Simulation summary

formula; symmetry; system; functional; remark; result
TlHBr₂; I4/mcm, no. 140; -; r2SCAN; -; electron effective mass 0.31 m_e
AlGa3AsSb3; Pmm2; -; PET-MAD-S 1.6 (machine-learned potential); -; "longitudinal speed of sound in a polycrystal 4.340 km/s; transverse speed of sound in a polycrystal 2.502 km/s; elastic Debye temperature 274.5 K"
magnesium selenide (MgSe); R3m, no. 160; +3% [1-100] uniaxial strain, lateral dimensions fixed; PBEsol; without LO-TO splitting; highest zone-center phonon 296 cm-1
Cu₂AuPd₂; C2/m, no. 12; -; PBEsol; -; "density of states within about 0.4 eV of the Fermi level 0.467 states/eV per atom; shear modulus (Hill average) 46.63 GPa; Young's modulus (Hill average) 128.9 GPa; Poisson's ratio (Hill average) 0.383; longitudinal speed of sound in a polycrystal 4.365 km/s; transverse speed of sound in a polycrystal 1.903 km/s"
Na₂GeMoN₄; I-4, no. 82; +1.6% [001] uniaxial strain, lateral dimensions fixed; PBEsol; -; "energy relative to the unstrained cell 1.097 meV/atom; uniaxial stress, positive in tension 1.548 GPa"
PdTa; P4/nmm, no. 129; uniaxial strain ε = -0.8% along [100]; EAM (force field); -; volume 17.1 Å³/atom
AlGa₅N₂P₄; P3m1, no. 156; (11-20)-plane biaxial strain: +1.6%, cell clamped out of plane; PET-OMat-S+D3(BJ) (machine-learned potential); -; "energy relative to the unstrained cell 6.411 meV/atom; mean in-plane stress, positive in tension 3.567 GPa"
WRb₂O₂F₄; C2/m, no. 12; -; HSE06; -; volume 17.5 Å³/atom
Al₃P₂As; I-4m2, no. 119; +1% equibiaxial strain in (110); PBEsol; -; volume 21.5 Å³/atom
HgAg₂GeSe₂Te₂; Fmm2, no. 42; uniaxial strain ε = +1.5% along [100]; HSE06; -; volume 29.8 Å³/atom
CaCdSi; P4/nmm; -; r2SCAN+D3(BJ); -; density of states within about 0.2 eV of the Fermi level 0.178 states/eV per atom
Mn₃Ir₃CrV; P-6m2, no. 187; uniaxial strain ε = +2% along [11-20]; LDA; -; "density of states within about 0.2 eV of the Fermi level 1.323 states/eV per atom; energy relative to the unstrained cell 6.032 meV/atom; uniaxial stress, positive in tension 7.778 GPa"
rutile hafnium oxide; -; +2% equibiaxial strain in (001); r2SCAN; -; "energy relative to the unstrained cell 11.58 meV/atom; mean in-plane stress, positive in tension 7.566 GPa"
Zn₂Cd₂CaTe₅; R3m, no. 160; uniaxial strain ε = -1.5% along [0001]; PET-MAD-S 1.6 (machine-learned potential); -; volume 33.8 Å³/atom
Ta₂Zr₂SiGe; Imma, no. 74; -1% equibiaxial strain in (001); PBEsol; -; "density of states within about 0.4 eV of the Fermi level 0.397 states/eV per atom; energy relative to the unstrained cell 4.214 meV/atom; mean in-plane stress, positive in tension -3.933 GPa"
ordered SnS₀.₄Te₀.₆; Cm, no. 8; (001)-plane biaxial strain: +2%, cell clamped out of plane; r2SCAN; -; calculated band gap 0.40 eV